Simulation summary

With DFT (r2SCAN), we obtain for orthorhombic Bi2GeO5 (Cmc21) ((100)-plane biaxial strain: +2%, cell clamped out of plane) (remark: doubtful) a m_e* of 0.58 m₀.

With DFT (r2SCAN), we obtain for monoclinic LaIn2BiSe4 (P2/m) ((010) biaxial strain, ε = -1.2%) a longest In–neighbour distance in the first coordination sphere of 3.253 Å and a relative change in the (010) interplanar spacing of 0.840 %.

Calculations on rhombohedral C4F6 (R-3m) (under 4.5 GPa pressure) with HSE06+D3 yield a lattice parameter along the a axis of 7.087 Å, a cell parameter along the c axis of 7.603 Å, a theoretical density of 2.441 g/cm³, an average nearest-neighbor distance of 1.308 Å, a shortest C nearest-neighbour distance of 1.187 Å and a longest C–neighbour distance in the first coordination sphere of 1.447 Å.

With PET-OMAD-S (machine-learned potential), we obtain for Ir3Si (I4/mcm) a cell volume per atom of 14 Å3/atom.

Calculations on trigonal silver gallium telluride (P3m1) with RPA@r2SCAN yield an E_form of -0.1 eV/atom. Experiment gives AgGaTe2 (I-42d) a formation enthalpy of -140.2 kJ/mol.

With DFT (r2SCAN), we obtain for tetragonal Ni2AuIn (P4/mmm) ((100) biaxial strain, ε = -0.75%) a cell volume per atom of 14 Å3/atom.

With RS-DDH, we obtain for Cs6OSe2 (P-3m1) a calculated bandgap energy of 3.3 eV.

Calculations on monoclinic Pd4PtSe (C2/m) with AM05 (remark: doubtful: it includes the strain energy of another functional's geometry) yield an E_form of -0.1 eV/atom.